Calculated properties

## tetragonal strontium calcium titanium oxide SrCaTi2O6 in P4/mmm
PBE results
formation enthalpy: -3.13 eV atom⁻¹

## tetragonal ordered K0.5Rb0.5H in P4/mmm
PBEsol results
formation enthalpy: -0.16 eV atom⁻¹

## cubic Ca-Cu compound CaCu5 in F-43m
PBE results
formation enthalpy: -0.05 eV atom⁻¹

## AuSbAsBr in R3m
PET-MAD-S 1.6 (machine-learned potential) results
formation enthalpy: 0.02 eV atom⁻¹

## hexagonal iron platinum antimonide FePtSb in P-62m
SevenNet-l3i5 (machine-learned potential) results
formation enthalpy: 0.02 eV atom⁻¹

## InB3Sb4 in P-43m
PBEsol results
formation enthalpy: 0.52 eV atom⁻¹

## ordered W0.5Mo0.5Te2, 2D sheet
PBEsol results
formation enthalpy: -0.17 eV atom⁻¹

## sulvanite-type NbCu3S4
LDA results
formation enthalpy: -0.70 eV atom⁻¹

## monoclinic calcium cobalt rhenium oxide Ca2CoReO6 in P21/c
PBE+U results
formation enthalpy: -2.52 eV atom⁻¹

## tetragonal lanthanum aluminum ruthenium oxide La2AlRuO6 in P4/mmm
MACE-MPA-0 (machine-learned potential) results
formation enthalpy: -2.78 eV atom⁻¹

## orthorhombic GdCsGeSe4 in P212121
PBE+U results
formation enthalpy: -1.43 eV atom⁻¹

## SiSe2 in Pa-3
r2SCAN+D3(BJ) results
formation enthalpy: -0.02 eV atom⁻¹
lab value: SiSe2 (phase not stated): formation enthalpy -177.6 kJ/mol, or -0.6136 eV/atom (single crystal, 298.15 K, fluorine combustion calorimetry)

## YGaAl2O6 in R32
AM05 results
remark: doubtful: it includes the strain energy of another functional's geometry
formation enthalpy: -2.71 eV atom⁻¹

## monoclinic Co-Ni-Cu compound CoNi2Cu in P2/m
r2SCAN results
remark: doubtful: it includes the strain energy of another functional's geometry
formation enthalpy: 0.09 eV atom⁻¹

## orthorhombic titanium tantalum palladium germanide Ti2TaPd3Ge3 in Amm2
PET-OMat-S (machine-learned potential) results
formation enthalpy: -0.57 eV atom⁻¹

## trigonal Ge2Ga2S5 in P-3m1
PET-OMat-S (machine-learned potential) results
remark: doubtful: it includes the strain energy of another functional's geometry
formation enthalpy: -0.37 eV atom⁻¹